Crystal & Space group & Method & Result \\
\hline
Ti2Si & P63/mmc & r²SCAN & absorptance averaged over the solar spectrum in the opaque limit 43 %; T_lum (film thickness 10 nm) 21 %; width of the energy range where the principal components of Re ε differ in sign 0.00 eV; mean interband ε″ (800–2500 nm) 47 \\
YbMn2As2 & P-3m1, #164 & r²SCAN & absorptance averaged over the solar spectrum in the opaque limit 65 %; T_lum (film thickness 10 nm) 39 %; width of the energy range where the principal components of Re ε differ in sign 0.00 eV; mean interband ε″ (800–2500 nm) 8.3 \\
Sr2NiB10 & Pbam, #55 & r²SCAN & absorptance averaged over the solar spectrum in the opaque limit 59 %; T_lum (film thickness 10 nm) 30 %; width of the energy range where the principal components of Re ε differ in sign 0.08 eV; mean interband ε″ (800–2500 nm) 6.0 \\
Ba2RhPtN & P4/mmm, #123 & r2SCAN+rVV10 & absorptance averaged over the solar spectrum in the opaque limit 51 %; T_lum (film thickness 10 nm) 36 %; width of the energy range where the principal components of Re ε differ in sign 0.72 eV; mean interband ε″ (800–2500 nm) 20 \\
VHSe & P2_1/m, #11 & r2SCAN+rVV10 & absorptance averaged over the solar spectrum in the opaque limit 60 %; T_lum (film thickness 10 nm) 36 %; width of the energy range where the principal components of Re ε differ in sign 0.00 eV; mean interband ε″ (800–2500 nm) 16 \\
AgAsSe & Pnma, #62 & r2SCAN+rVV10 & absorptance averaged over the solar spectrum in the opaque limit 66 %; T_lum (film thickness 10 nm) 42 %; width of the energy range where the principal components of Re ε differ in sign 0.01 eV; mean interband ε″ (800–2500 nm) 4.8 \\
TiRhAs & Pnma, #62 & r²SCAN & absorptance averaged over the solar spectrum in the opaque limit 44 %; T_lum (film thickness 10 nm) 19 %; width of the energy range where the principal components of Re ε differ in sign 0.00 eV; mean interband ε″ (800–2500 nm) 38 \\
Th2CmO6 & P-3m1, #164 & r²SCAN & absorptance averaged over the solar spectrum in the opaque limit 84 %; T_lum (film thickness 10 nm) 84 %; width of the energy range where the principal components of Re ε differ in sign 0.27 eV; mean interband ε″ (800–2500 nm) 0.79 \\
CaZnSb2 & Pnma & r2SCAN+rVV10 & absorptance averaged over the solar spectrum in the opaque limit 50 %; T_lum (film thickness 10 nm) 36 %; width of the energy range where the principal components of Re ε differ in sign 0.00 eV; mean interband ε″ (800–2500 nm) 31 \\
NdCdGa & P-62m, #189 & r²SCAN & absorptance averaged over the solar spectrum in the opaque limit 43 %; T_lum (film thickness 10 nm) 15 %; width of the energy range where the principal components of Re ε differ in sign 0.00 eV; mean interband ε″ (800–2500 nm) 35 \\
HfNbMoAl & F-43m, #216 & r²SCAN & absorptance averaged over the solar spectrum in the opaque limit 42 %; T_lum (film thickness 10 nm) 24 %; mean interband ε″ (800–2500 nm) 52 \\
CdSnSbAs & I212121 & r2SCAN+rVV10 & absorptance averaged over the solar spectrum in the opaque limit 60 %; T_lum (film thickness 10 nm) 39 %; width of the energy range where the principal components of Re ε differ in sign 0.00 eV; mean interband ε″ (800–2500 nm) 6.3 \\
MgNbNiIr & F-43m, #216 & r²SCAN & absorptance averaged over the solar spectrum in the opaque limit 44 %; T_lum (film thickness 10 nm) 20 %; mean interband ε″ (800–2500 nm) 49 \\
TiRhP & Pnma & r²SCAN & absorptance averaged over the solar spectrum in the opaque limit 44 %; T_lum (film thickness 10 nm) 18 %; width of the energy range where the principal components of Re ε differ in sign 0.00 eV; mean interband ε″ (800–2500 nm) 35 \\
BaSrSn4 & P2/m & r²SCAN & absorptance averaged over the solar spectrum in the opaque limit 53 %; T_lum (film thickness 10 nm) 19 %; width of the energy range where the principal components of Re ε differ in sign 0.00 eV; mean interband ε″ (800–2500 nm) 11 \\
Sc2H4S & R-3m, #166 & r²SCAN & absorptance averaged over the solar spectrum in the opaque limit 71 %; T_lum (film thickness 10 nm) 61 %; width of the energy range where the principal components of Re ε differ in sign 0.00 eV; mean interband ε″ (800–2500 nm) 4.8 \\
Yb4As2O & I4/mmm, #139 & r²SCAN & absorptance averaged over the solar spectrum in the opaque limit 66 %; T_lum (film thickness 10 nm) 64 %; width of the energy range where the principal components of Re ε differ in sign 0.00 eV; mean interband ε″ (800–2500 nm) 15 \\
Fr2Hg3Po2 & C2/m & r2SCAN+rVV10 & absorptance averaged over the solar spectrum in the opaque limit 68 %; T_lum (film thickness 10 nm) 48 %; width of the energy range where the principal components of Re ε differ in sign 0.00 eV; mean interband ε″ (800–2500 nm) 4.8 \\
ScNiP & P2_1/m, #11 & r²SCAN & absorptance averaged over the solar spectrum in the opaque limit 52 %; T_lum (film thickness 10 nm) 24 %; width of the energy range where the principal components of Re ε differ in sign 0.00 eV; mean interband ε″ (800–2500 nm) 19 \\
Mn2Co & I4/mmm, #139 & r²SCAN & absorptance averaged over the solar spectrum in the opaque limit 43 %; T_lum (film thickness 10 nm) 18 %; width of the energy range where the principal components of Re ε differ in sign 0.00 eV; mean interband ε″ (800–2500 nm) 40 \\
Ba3Mg4Si4 & Immm, #71 & r²SCAN & absorptance averaged over the solar spectrum in the opaque limit 51 %; T_lum (film thickness 10 nm) 16 %; width of the energy range where the principal components of Re ε differ in sign 0.00 eV; mean interband ε″ (800–2500 nm) 6.3 \\
Cu6GaO8 & Fm-3m & r²SCAN & absorptance averaged over the solar spectrum in the opaque limit 73 %; T_lum (film thickness 10 nm) 69 %; mean interband ε″ (800–2500 nm) 9.6 \\
Nb2NiSe5 & Cmcm, #63 & r2SCAN+rVV10 & absorptance averaged over the solar spectrum in the opaque limit 60 %; T_lum (film thickness 10 nm) 39 %; width of the energy range where the principal components of Re ε differ in sign 0.12 eV; mean interband ε″ (800–2500 nm) 11 \\
Ra2AmIrO6 & Fm-3m, #225 & r²SCAN & absorptance averaged over the solar spectrum in the opaque limit 55 %; T_lum (film thickness 10 nm) 94 %; mean interband ε″ (800–2500 nm) 18 \\
Ra3Mg2As4 & C2/m & r2SCAN+rVV10 & absorptance averaged over the solar spectrum in the opaque limit 70 %; T_lum (film thickness 10 nm) 52 %; width of the energy range where the principal components of Re ε differ in sign 0.00 eV; mean interband ε″ (800–2500 nm) 0.97 \\
K2N3 & Fdd2, #43 & r2SCAN+rVV10 & absorptance averaged over the solar spectrum in the opaque limit 57 %; T_lum (film thickness 10 nm) 85 %; width of the energy range where the principal components of Re ε differ in sign 1.71 eV; mean interband ε″ (800–2500 nm) 0.16 \\
SrEuTe2 & R-3m, #166 & r2SCAN+rVV10 & absorptance averaged over the solar spectrum in the opaque limit 79 %; T_lum (film thickness 10 nm) 83 %; width of the energy range where the principal components of Re ε differ in sign 0.00 eV; mean interband ε″ (800–2500 nm) 1.9 \\
Pb2SbBr & R-3m & r2SCAN+rVV10 & absorptance averaged over the solar spectrum in the opaque limit 50 %; T_lum (film thickness 10 nm) 16 %; width of the energy range where the principal components of Re ε differ in sign 0.00 eV; mean interband ε″ (800–2500 nm) 7.0 \\
K2CdSb2 & C2/m, #12 & r2SCAN+rVV10 & absorptance averaged over the solar spectrum in the opaque limit 65 %; T_lum (film thickness 10 nm) 42 %; width of the energy range where the principal components of Re ε differ in sign 0.00 eV; mean interband ε″ (800–2500 nm) 4.5 \\
Sr2Gd2Ge2O & I4/mmm, #139 & r²SCAN & absorptance averaged over the solar spectrum in the opaque limit 60 %; T_lum (film thickness 10 nm) 36 %; width of the energy range where the principal components of Re ε differ in sign 0.00 eV; mean interband ε″ (800–2500 nm) 8.5 \\
ScHfPTe & R3m, #160 & r²SCAN & absorptance averaged over the solar spectrum in the opaque limit 52 %; T_lum (film thickness 10 nm) 39 %; width of the energy range where the principal components of Re ε differ in sign 0.00 eV; mean interband ε″ (800–2500 nm) 31 \\
orthorhombic Ag2Se & - & r²SCAN & absorptance averaged over the solar spectrum in the opaque limit 64 %; T_lum (film thickness 10 nm) 34 %; width of the energy range where the principal components of Re ε differ in sign 0.00 eV; mean interband ε″ (800–2500 nm) 3.7 \\